- diamond-cubic Ge (space group Fd-3m), Sb_Ge-B_Ge, at the measured lattice, charge 0, C3v symmetry: RPBE average B–Ge bond length (3 bonds of the defect B, 64-site supercell, single k-point) 2.127 Å